First-principles data

At the r2SCAN+rVV10 level, Bi(0001) on Zn2V2O7(110) (remark: this method failed a lab check: work of separation) shows an ideal work of separation (W_sep) of 0.407 J/m².

According to r2SCAN+rVV10, SiC(110) [F-43m] on Cu2GeS3(010), fit 2 has an ideal work of separation (W_sep) of 2.04 J/m², a d_min (film–substrate) of 1.80 Å and an interface dipole (ID) of -0.146 eV.

According to r2SCAN+rVV10, Nb(110) on CaCN2(01-12) (remark: this method failed a lab check: work of separation) has an ideal work of separation (W_sep) of 1.12 J/m².

According to r2SCAN+rVV10, MnF2(100) on orthorhombic BaTiO3(010) has an ideal work of separation (W_sep) of 1.52 J/m², a d_min (film–substrate) of 1.91 Å and an interface dipole (ID) of 0.941 eV.

At the r2SCAN+rVV10 level, Ag(111) on RbLuO2(0001) (remark: this method failed a lab check: work of separation) shows an ideal work of separation (W_sep) of 0.431 J/m².

According to r2SCAN+rVV10, GeS(001) on SrO(100) has an ideal work of separation (W_sep) of 0.812 J/m², a d_min (film–substrate) of 1.87 Å and an interface dipole (ID) of 2.02 eV.

At the r2SCAN+rVV10 level, Fm-3m La(110) on Pm-3m LaAlO3(110) (remark: this method failed a lab check: work of separation) shows an ideal work of separation (W_sep) of 2.25 J/m².

At the r2SCAN+rVV10 level, Fm-3m Cu(111) on Fddd SrN6(001), fit 4 (remark: this method failed a lab check: work of separation) shows an ideal work of separation (W_sep) of 0.406 J/m².